Relaxed structures from a DFT study of these cases:
- the reaction Cd* + 2 F* → Cd vacancy + CdF2(g) at a top Cd atom (originally bonded to 7 F) on CdF2(111)
- the reaction Cd* + 2 F* + 2 H2(g) → Cd vacancy + CdH2(g) + 2 HF(g) at a top Cd atom (originally bonded to 7 F) on CdF2(111)
- the etch reaction CdF2(s) + 2 H2(g) → CdH2(g) + 2 HF(g) of bulk CdF2 (Fm-3m)
- the reaction Cd* + 2 F* + 2 SiH4(g) → Cd vacancy + CdH2(g) + 2 SiH3F(g) at a top Cd atom (originally bonded to 7 F) on CdF2(111)
- a top Cd atom (originally bonded to 7 F) carrying 1 H (the surface has 1 F fewer) on CdF2(111)

They can include metastable forms and reference structures, such as a clean host or a free molecule. Learned potentials proposed many of the starting structures, and made any amorphous part.

A slab (Cd36F70H2), relaxed in r2SCAN+rVV10 with the first 24 atoms held:
108
Lattice="13.1402 0 0 6.5701 11.3798 0 0 0 27.5" pbc="T T F"
F 0 -0.001 6.001
F 6.57 0 6.001
F 3.285 1.897 6.001
F 9.856 1.896 6
F 6.569 3.794 6.001
F 13.14 3.795 6.001
F 3.284 5.689 6.001
F 9.854 5.689 6.001
F 6.571 7.588 6.001
F 13.14 7.586 6.001
F 9.855 9.484 6
F 16.425 9.484 6.001
Cd 2.191 0 6.79
Cd 8.761 0 6.79
Cd 5.476 1.897 6.79
Cd 12.045 1.897 6.79
Cd 2.19 3.793 6.79
Cd 8.761 3.793 6.791
Cd 5.476 5.689 6.791
Cd 12.046 5.69 6.79
Cd 8.76 7.586 6.79
Cd 15.331 7.586 6.79
Cd 5.476 9.483 6.79
Cd 12.046 9.483 6.789
F 14.237 5.693 7.533
F 10.969 0.031 7.596
F 7.664 1.9 7.563
F 14.227 1.888 7.565
F 4.374 3.798 7.569
F 10.947 3.782 7.565
F 7.647 5.684 7.574
F 10.958 7.583 7.566
F 17.52 7.589 7.564
F 7.669 9.484 7.564
F 14.239 9.482 7.564
F 10.954 11.364 7.572
F 2.191 0.005 9.122
F 5.457 1.901 9.105
F 8.763 3.796 9.121
F 15.302 3.771 9.097
F 5.41 5.712 9.137
F 12.039 5.654 9.097
F 8.775 7.572 9.102
F 15.343 7.603 9.105
F 12.096 9.441 9.132
F 18.606 9.485 9.11
F 15.337 11.37 9.108
F 12.09 1.974 9.182
Cd 14.24 5.7 9.794
Cd 1.097 1.895 9.911
Cd 7.657 1.905 9.879
Cd 4.358 3.8 9.895
Cd 10.947 3.793 9.91
Cd 7.646 5.698 9.888
Cd 10.967 7.571 9.892
Cd 17.509 7.611 9.93
Cd 7.678 9.481 9.878
Cd 14.264 9.484 9.93
Cd 10.967 11.367 9.886
Cd 17.508 11.358 9.933
F 6.573 0.016 10.648
F 6.535 3.827 10.634
F 6.589 7.598 10.646
F 9.905 9.469 10.631
F 3.278 1.897 10.669
F 9.858 1.862 10.665
F 9.858 5.684 10.669
F 16.288 5.665 10.702
F 13.186 7.463 10.692
F 16.426 9.484 10.742
F 19.681 11.369 10.667
F 13.248 3.981 10.849
F 14.204 1.851 12.204
F 7.614 1.974 12.156
F 10.924 3.737 12.198
F 4.344 3.809 12.212
F 7.645 5.695 12.208
F 4.429 7.514 12.205
F 10.984 7.562 12.209
F 7.762 9.481 12.153
F 14.159 9.486 12.212
F 10.966 11.367 12.204
F 17.498 11.34 12.3
Cd 6.557 0.017 12.992
Cd 3.28 1.886 12.981
Cd 9.807 1.909 13.004
Cd 6.546 3.805 12.988
Cd 9.847 5.678 12.983
Cd 16.435 5.711 13.014
H 14.628 6.388 13.02
Cd 6.593 7.585 12.994
Cd 13.148 7.6 13.01
Cd 9.879 9.469 12.986
Cd 6.608 11.346 13.005
Cd 13.075 3.685 13.093
Cd 16.478 9.576 13.228
F 15.235 3.789 13.69
F 12.069 5.596 13.696
F 2.23 0.011 13.781
F 8.627 0.221 13.816
F 5.439 1.91 13.768
F 12.021 1.855 13.825
F 8.75 3.829 13.781
F 5.446 5.647 13.804
F 8.793 7.563 13.766
F 12.022 9.436 13.799
F 5.747 9.48 13.82
H 15.903 8.522 14.452

A slab (Cd36F70H2), relaxed in r2SCAN+rVV10 with the first 24 atoms held:
108
Lattice="13.1402 0 0 6.5701 11.3798 0 0 0 27.5" pbc="T T F"
F 0 -0.001 6.001
F 6.57 0 6.001
F 3.285 1.897 6.001
F 9.856 1.896 6
F 6.569 3.794 6.001
F 13.14 3.795 6.001
F 3.284 5.689 6.001
F 9.854 5.689 6.001
F 6.571 7.588 6.001
F 13.14 7.586 6.001
F 9.855 9.484 6
F 16.425 9.484 6.001
Cd 2.191 0 6.79
Cd 8.761 0 6.79
Cd 5.476 1.897 6.79
Cd 12.045 1.897 6.79
Cd 2.19 3.793 6.79
Cd 8.761 3.793 6.791
Cd 5.476 5.689 6.791
Cd 12.046 5.69 6.79
Cd 8.76 7.586 6.79
Cd 15.331 7.586 6.79
Cd 5.476 9.483 6.79
Cd 12.046 9.483 6.789
F 7.657 1.912 7.547
F 17.513 7.58 7.536
F 10.955 0.008 7.565
F 1.1 1.893 7.562
F 4.375 3.794 7.574
F 10.953 3.794 7.574
F 7.665 5.694 7.569
F 14.231 5.682 7.584
F 10.954 7.584 7.569
F 7.679 9.489 7.577
F 14.229 9.48 7.565
F 10.955 11.366 7.58
F 2.214 0.02 9.138
F 8.73 0.034 9.079
F 5.454 1.894 9.114
F 12.069 1.922 9.123
F 2.198 3.788 9.127
F 8.76 3.806 9.12
F 5.477 5.684 9.108
F 12.037 5.692 9.138
F 8.778 7.576 9.123
F 15.321 7.578 9.112
F 12.045 9.449 9.145
F 5.474 9.456 9.081
Cd 17.52 7.62 9.825
Cd 4.364 0.017 9.927
Cd 10.948 0.016 9.867
Cd 1.099 1.885 9.878
Cd 7.668 1.885 9.855
Cd 4.378 3.807 9.923
Cd 10.968 3.805 9.914
Cd 7.654 5.681 9.907
Cd 14.271 5.673 9.932
Cd 10.956 7.573 9.912
Cd 7.668 9.453 9.902
Cd 14.213 9.481 9.885
F 9.873 1.921 10.645
F 6.556 3.754 10.646
F 16.361 9.577 10.587
F 6.542 11.291 10.612
F 13.178 3.842 10.719
F 3.333 5.719 10.671
F 9.813 5.677 10.716
F 6.588 7.54 10.675
F 13.188 7.507 10.73
F 9.853 9.484 10.692
F 13.101 11.376 10.665
F 3.315 1.975 10.757
F 17.492 7.846 12.048
F 14.127 1.751 12.098
F 10.943 0.03 12.187
F 7.718 1.824 12.163
F 11.001 3.79 12.242
F 10.97 7.57 12.219
F 7.629 9.403 12.235
F 14.201 9.493 12.202
F 4.323 0.042 12.266
F 7.551 5.6 12.307
F 4.457 3.957 12.4
F 14.476 5.601 12.399
Cd 6.645 3.638 12.932
Cd 9.9 1.896 12.992
Cd 13.243 3.704 13.046
Cd 9.872 5.669 13.007
Cd 3.498 5.969 12.982
Cd 6.506 7.588 13.042
Cd 13.177 7.553 13.022
Cd 9.841 9.459 13.009
Cd 16.39 9.588 12.979
Cd 6.549 11.325 12.995
Cd 13.109 11.351 12.994
Cd 3.186 1.917 13.084
F 12.113 5.671 13.749
F 8.739 0.029 13.801
F 5.527 1.876 13.775
F 12.043 1.866 13.82
H 2.009 3.234 13.821
F 8.781 3.747 13.78
H 5.249 6.262 13.817
F 8.777 7.526 13.765
F 15.346 7.707 13.804
F 12.034 9.462 13.781
F 18.568 9.543 13.827
F 8.712 11.287 13.802

A slab (Cd36F70H2), relaxed in r2SCAN+rVV10 with the first 24 atoms held:
108
Lattice="13.1402 0 0 6.5701 11.3798 0 0 0 27.5" pbc="T T F"
F 0 -0.001 6.001
F 6.57 0 6.001
F 3.285 1.897 6.001
F 9.856 1.896 6
F 6.569 3.794 6.001
F 13.14 3.795 6.001
F 3.284 5.689 6.001
F 9.854 5.689 6.001
F 6.571 7.588 6.001
F 13.14 7.586 6.001
F 9.855 9.484 6
F 16.425 9.484 6.001
Cd 2.191 0 6.79
Cd 8.761 0 6.79
Cd 5.476 1.897 6.79
Cd 12.045 1.897 6.79
Cd 2.19 3.793 6.79
Cd 8.761 3.793 6.791
Cd 5.476 5.689 6.791
Cd 12.046 5.69 6.79
Cd 8.76 7.586 6.79
Cd 15.331 7.586 6.79
Cd 5.476 9.483 6.79
Cd 12.046 9.483 6.789
F 4.378 3.803 7.537
F 10.968 3.793 7.548
F 1.098 1.894 7.568
F 7.67 1.888 7.564
F 7.665 5.696 7.566
F 14.239 5.694 7.573
F 10.937 7.59 7.578
F 17.517 7.594 7.582
F 7.661 9.481 7.571
F 14.23 9.48 7.562
F 10.949 11.366 7.576
F 17.521 11.378 7.575
F 5.452 1.911 9.081
F 12.057 1.892 9.122
F 8.806 3.801 9.08
F 15.324 3.793 9.107
F 5.471 5.704 9.113
F 12.053 5.709 9.113
F 8.734 7.603 9.143
F 15.324 7.583 9.127
F 5.479 9.49 9.14
F 12.051 9.452 9.138
F 15.342 11.347 9.123
F 8.742 11.371 9.122
Cd 4.409 3.776 9.826
Cd 4.353 0.013 9.901
Cd 7.681 1.891 9.867
Cd 14.233 1.911 9.908
Cd 10.94 3.797 9.857
Cd 7.675 5.71 9.885
Cd 14.25 5.686 9.919
Cd 10.972 7.591 9.925
Cd 17.489 7.564 9.934
Cd 7.651 9.485 9.912
Cd 14.224 9.486 9.877
Cd 17.522 11.358 9.916
F 6.509 0.07 10.611
F 9.869 1.87 10.647
F 6.683 3.803 10.586
F 13.117 3.831 10.65
F 13.15 0.043 10.717
F 3.236 1.902 10.677
F 3.283 5.631 10.672
F 9.871 5.724 10.664
F 6.483 7.586 10.726
F 16.445 9.425 10.724
F 9.857 9.486 10.69
F 13.195 7.519 10.756
F 4.62 3.686 12.048
F 14.154 9.645 12.096
F 4.331 0.068 12.237
F 7.694 1.89 12.187
F 10.864 3.786 12.164
F 7.69 5.714 12.202
F 7.642 9.474 12.219
F 17.49 11.335 12.245
F 14.214 2.042 12.308
F 11.012 7.615 12.26
F 14.341 5.553 12.411
F 17.335 7.417 12.391
Cd 12.971 3.81 12.934
Cd 6.533 0.045 12.995
Cd 3.318 1.949 13.042
Cd 9.832 1.858 12.992
Cd 6.679 3.771 12.98
Cd 3.424 5.365 12.983
Cd 9.847 5.732 12.992
Cd 6.526 7.571 13.021
Cd 9.841 9.506 13.008
Cd 19.683 11.376 13.008
Cd 13.21 7.664 13.078
Cd 16.293 9.432 13.051
F 18.565 9.432 13.749
F 2.129 0.016 13.764
F 8.73 0.018 13.817
F 5.55 1.906 13.827
F 11.996 1.904 13.78
H 2.798 3.703 13.815
F 8.797 3.797 13.8
F 5.573 5.612 13.806
F 12.005 5.663 13.774
F 8.749 7.605 13.782
H 14.955 8.038 13.818
F 11.992 9.563 13.803

A molecule (CdH2), relaxed in r2SCAN+rVV10:
3
CdH2
Cd 0 -0.001 0
H -0.543 0.21 1.567
H 0.543 -0.21 -1.567
